Calculated properties

We ran DFT (r2SCAN) on rhombohedral TaLaCa₂O₆ (No. 148) and found that its mean atomic volume is 14.4 Å^3/atom.

When orthorhombic AgGdBaPo₃ (No. 63) is calculated with r2SCAN+rVV10, the mean atomic volume is 34.4 Å^3/atom.

When monoclinic NaCs₃Sb₂ (No. 15) is calculated with r2SCAN+rVV10, the mean atomic volume is 42.4 Å^3/atom.

When tetragonal InBiF₄ (No. 141) is calculated with DFT (r2SCAN), the mean atomic volume is 17.2 Å^3/atom.